With RPBE//rev-vdW-DF2, we obtain for Ru(acac)3* ⟶ Ru(acac)2* + acac* over Ru(0001) at a precoverage of 3.1 C2H5 nm⁻² (1.59 nm² cell, acac: acetylacetonate) (remark: a lower path may have been missed; any barrier to entering the layer is left out; only an estimate, as no saddle converged) a saddle-point energy with respect to the gaseous reactant of 3.33 eV.

Calculations on the reaction Si2H6* → SiH3SiH2* + H* on Si-terminated CoSi2(111) precovered with 3.4 (EtCp) per nm² (1.49 nm² of surface per periodic cell) with RPBE//rev-vdW-DF2 (remark: the layer has a lower arrangement that the search missed; the barrier may be too high, as the path starts above the reactants' lowest state; a lower path may have been missed) yield a saddle-point energy with respect to the gaseous reactant of 3.24 eV.

With RPBE//rev-vdW-DF2, we obtain for the reaction Ir(C2H4)2(acac)* → Ir(C2H4)2* + acac* on Ir(111) precovered with 15.5 Zn per nm² (1.61 nm² cell, acac: acetylacetonate) (remark: the barrier may be far too high, as the path may not begin at the reactant's lowest pose; the saddle is mainly another motion than the bond's breaking) a saddle-point energy with respect to the gaseous reactant of 2.24 eV.

Calculations on the reaction N2H4* → NH2NH* + H* on Mo(110) precovered with 1.1 PhMe per nm² (1.75 nm² cell) with optB88-vdW//rev-vdW-DF2 (remark: the same calculation in rev-vdW-DF2 missed its lab check on clean surfaces' barriers; any barrier to entering the layer is left out) yield a saddle-point energy with respect to the gaseous reactant of -0.97 eV.

Calculations on NiCl2* → NiCl* + Cl* on Al/Ni-terminated NiAl(110) with 7.5 preadsorbed CH3 per nm² (0.94 nm² of surface per periodic cell) with optB88-vdW//rev-vdW-DF2 (remark: the same calculation in rev-vdW-DF2 missed its lab check on clean surfaces' barriers; the layer has a lower arrangement that the search missed; the saddle has no imaginary mode on a rigid slab; the layer rearranges into a higher form than its reference, and a lower one may exist; the barrier may be too low, as DFT didn't follow the whole path) yield a saddle-point energy with respect to the gaseous reactant of -1.83 eV and a ΔE_TS relative to the clean surface (gas-phase reference for both) of 1.03 eV.

Calculations on the reaction RhF6* → RhF5* + F* on Rh(111) precovered with 23.8 B per nm² (1.01 nm² cell) with optB88-vdW//rev-vdW-DF2 (remark: the same calculation in rev-vdW-DF2 missed its lab check on clean surfaces' barriers; the layer has a lower arrangement that the search missed; the surface itself rearranges; counts from the reactant's rearranged layer) yield a saddle-point energy with respect to the gaseous reactant of -7.40 eV.